SnSiO₄ (Cmmm) ((001) biaxial strain, ε = -4.5%) was studied in r2SCAN, where its mean atomic volume equals 9 Å^3/atom.

Within optPBE-vdW, Ge2C3 (R3m) is found to have a mean atomic volume of 11 Å^3/atom.

Within HSE06, MgLu2RhO6 (R-3) is found to have a mean atomic volume of 12 Å^3/atom.

Ga₂NSb (Pmc2₁) (at 6 GPa) was studied in LDA, where its mean atomic volume equals 17 Å^3/atom.

Ag2HgSnS4 (I-42m) (-1% uniaxial strain along [001]) was studied in r2SCAN, where its mean atomic volume equals 25 Å^3/atom.

Y₆CrIn₂N₃ (C2/m) was studied in MACE-MPA-0 (machine-learned potential), where its mean atomic volume equals 21 Å^3/atom.

Within r2SCAN+rVV10, SrCu₂O₂ (I4₁/amd) is found to have a mean atomic volume of 14 Å^3/atom.

TiSn₃C₄ (P3m1) was studied in PBEsol, where its mean atomic volume equals 15 Å^3/atom.